First-principles data

In3AlN2As2 (#8)
functional: r2SCAN
atomic volume: 19.7 A^3/atom

Ti5Ru (#123)
functional: SevenNet-0 (machine-learned potential)
remark: doubtful: it relaxed to a cell whose proportions differ from the given one's by over 8%
atomic volume: 16.4 A^3/atom